First-principles data

crystal; space group; system; functional; electron affinity [eV]
lithium thioindate; -; slab model of the (11-20) surface, film thickness ~8 Å, plane indexed on the ordered lattice, O replacing the outermost S atoms; HSE06@PBE; 3.08
Ga3P2As; Imm2; (0 1 0) facet, 5.8 Å slab; GGA-PBEsol; 5.02
Au4N3F3; C2; (1 0 0) facet, 13.4 Å slab; RPBE+D3; 5.08
CdZnNCl; R3m; (11-20) facet, 6.9 Å slab; GGA-PBEsol; 3.98